Within ωB97X-D3(BJ), the reactant complex of the gas-phase reaction Hf(CH3)2Cp2 + Si(OH)3(Si(OH)3) → Hf(Si(OH)3)(CH3)2Cp + Si(OH)3(cyclo[CHCHCHCHCH]) (singlet; second reactant: a molecular model of an oxygen vacancy, which is an Si-Si bond; surface modeled: silica) is found to have a r(Hf–C) of the scissile bond of 2.49 Å, a Mayer bond index of the Hf-C bond that the reaction cleaves of 1.76, a length of the silicon–silicon bond that breaks during the reaction of 2.32 Å, a Mayer bond index of the scissile Si–Si bond of 0.89, a r(Hf–Si) for the bond made in the reaction of 4.94 Å and a Mayer bond order for the hafnium–silicon bond established in the course of the reaction of 0.00.